[r2SCAN+rVV10] clean adatom-covered Ge(111)-(2×2) surface, reaction Ge2H6(g) → Ge2H5* + H* (dissociative adsorption; Ge2H5 goes to the Ge adatom and H to the Ge rest atom) at an adatom and the nearest rest atom (bare Ge and bare Ge), 1.66 nm² cell: transition-state interatomic distance of the Ge–Ge bond made in the reaction = 2.84 Å, TS distance between the H and Ge atoms that become bonded = 1.81 Å, TS bond length of the Ge–H bond that is cleaved = 1.83 Å, lower bound on the TS imaginary frequency = 644 cm⁻¹